According to MACE-MPA-0 (machine-learned potential), AlPTe2Se2 (space group P1) has an energy of formation of -0.2 eV/atom. At the rVV10 level, TiZrVTe6 (space group Cm) shows a volume of 29 Å³/atom. According to GGA-PBEsol, VNb3C2N2 (space group P3m1) has an elastic constant C33 of 793.9 GPa, an elastic constant C44 of 129.2 GPa, a Poisson's ratio (Hill average) of 0.265, a longitudinal speed of sound in a polycrystal of 8.414 km/s, a transverse speed of sound in a polycrystal of 4.758 km/s and an elastic Debye temperature of 721.0 K. According to GGA-PBEsol, body-centered cubic strontium (+1.5% isotropic strain within the (111) plane) has a density of states within about 0.2 eV of the Fermi level of 1.222 states/eV per atom, a mean Fermi velocity of 2.723 10⁵ m/s, an energy relative to the unstrained cell of 1.446 meV/atom and a mean in-plane stress, positive in tension of 0.514 GPa. At the Stillinger-Weber (force field) level, Hg4Zn2SeTe5 (space group Cm) shows a shear modulus (Hill average) of 16.81 GPa, a Young's modulus (Hill average) of 45.14 GPa, a Poisson's ratio (Hill average) of 0.343, a longitudinal speed of sound in a polycrystal of 3.078 km/s, a transverse speed of sound in a polycrystal of 1.505 km/s and an elastic Debye temperature of 160.6 K. According to r2SCAN meta-GGA, ordered W0.8Mo0.2N (space group P-6m2) (-1% isotropic strain within the (11-20) plane) has a calculated band gap of 0.0 eV. According to GGA-PBEsol, ordered Mg0.5Zn0.5O (space group I-42d) has a mean electron mass of 0.27 m_e. According to GGA-PBEsol, MgMo5Se8 (space group F-43m) has a shear modulus (Hill average) of 23.98 GPa, a Young's modulus (Hill average) of 67.12 GPa, an elastic constant C11 of 144.0 GPa, an elastic constant C12 of 94.91 GPa, an elastic constant C44 of 23.61 GPa and a Poisson's ratio (Hill average) of 0.400. At the rSCAN level, Ti6Ga2C (space group P4/mmm) shows a density of states within about 0.2 eV of the Fermi level of 0.962 states/eV per atom. At the HSE06+D3 level, C10H10Br6IN2P (space group C2/m) (pressure: 1 GPa) shows a lattice constant a of 13.54 Å, a lattice constant b of 6.882 Å, a lattice constant c of 9.877 Å, a density of 2.891 g/cm³, a mean distance to the nearest neighbour of 1.429 Å and a shortest distance from Br to its first shell of neighbours of 2.328 Å. According to GGA-PBEsol, Hg3STe2 (space group Imm2) has a lowest optical phonon at the zone centre (negative if imaginary) of 20.93 cm⁻¹. According to r2SCAN meta-GGA, Ti2Mo2C3N (space group R-3m) has a density of 6.960 g/cm³, a mean distance to the nearest neighbour of 2.140 Å, a lattice constant a of 3.047 Å, a lattice constant c of 30.07 Å and a mean distance from the Mo site to its 6 nearest neighbours of 2.177 Å.